Compound & Symmetry & Case & Method & Remark & Result & observed \\
\hline
Ag3Pd & I4/mmm & on the lattice of Ag3Cu & HSE06 hybrid DFT & - & lowest optical phonon at the zone centre (negative if imaginary) 120.4 cm⁻¹ & - \\
NbCs₂O₃F & I4mm & - & r2SCAN+D3(BJ)-ATM & - & mean electronic relative permittivity 3.758; long-wavelength refractive index (mean over directions) 1.939; birefringence (extraordinary less ordinary index) -0.268 & - \\
TlAlK₂Te₄ & I-42m & - & HISS & - & hole mass (harmonic mean over directions) 0.634 m_e; energy of mixing from KTlTe2 and KAlTe2 in the I4/mcm structure 5.157 meV/atom & - \\
ordered Sc₃Al₀.₅Ga₀.₅Si₂ & C2/m & - & optB86b-vdW & doubtful: it includes the strain energy of another functional's geometry & energy of mixing from Sc3AlSi2 and Sc3GaSi2 in the Immm structure -0.054 meV/atom & - \\
HgBeS₂ & P-4m2 & -1.5% uniaxial strain parallel to [001] & r2SCAN meta-GGA & - & mean transverse strain 0.615 % & - \\
aluminum arsenate & I4₁/amd & - & r2SCAN meta-GGA & - & lowest optical phonon at the zone centre (negative if imaginary) -185.4 cm⁻¹; mean electronic relative permittivity 3.472; long-wavelength refractive index (mean over directions) 1.863; birefringence (extraordinary less ordinary index) 0.171 & AlAsO4 (trigonal, P3121): refractive index = 1.596 (at 589.6 nm) \\
wurtzite gallium phosphide & P6₃mc & - & PET-MAD-S 1.6 (machine-learned potential) & - & mean lattice thermal conductivity at 300 K 98.83 W/(m K); lattice thermal conductivity across the c axis at 300 K 100.5 W/(m K); lattice thermal conductivity along the c axis at 300 K 95.47 W/(m K); mean lattice thermal conductivity at 300 K with a single isotope of each element 107.2 W/(m K) & GaP (F-43m): thermal conductivity = 1.09 W/(cm K) (290 K, transient method); GaP (zincblende, F-43m): thermal conductivity = 0.8 W/(cm K) (300 K), thermal conductivity = 110 W/(m K) (298 K) \\
ordered Mg₀.₅Cd₀.₅S₀.₂₅Se₀.₅Te₀.₂₅ & Amm2 & - & PBEsol+D3 & - & hole mass (harmonic mean over directions) 0.343 m_e & - \\
YLa₃O & Pm-3m & pressure: 0.5 GPa & HSE12s & - & computed band gap 0.00 eV & - \\
Zn₂LaBaSi₂ & P-3m1 & (0001) in-plane biaxial strain of +1% & r2SCAN meta-GGA & without LO-TO splitting & top optical phonon 287 cm⁻¹ & - \\
InAgPdAu & Pmmm & - & HSE06 hybrid DFT & - & lowest optical phonon at the zone centre (negative if imaginary) 85.27 cm⁻¹ & - \\
Cs2ScAlTe4 & C2 & - & r2SCAN+D3(BJ)-ATM & without LO-TO splitting & top optical phonon 341 cm⁻¹ & - \\